First-principles data

We ran DFT (LDA) on the 16-formula-unit anatase TiO2 cell containing 1 substitutional Mg_Ti and 2 interstitial H_i (lowest arrangement found, stress-free) (remark: the same calculation in r2SCAN+rVV10 missed its lab check; the rutile cell can't hold a distortion that may lower it; these methods wrongly put other TiO2 phases below rutile) and found that its energy relative to rutile is -9.1 meV per formula unit.
We ran r2SCAN+rVV10 on brookite TiO2 with 1 Te for Ti in 16 formula units (stress-free) (remark: this method missed its lab check; these methods wrongly put other TiO2 phases below rutile; the brookite cell's phonons weren't tested) and found that its energy relative to rutile is -12.3 meV per formula unit.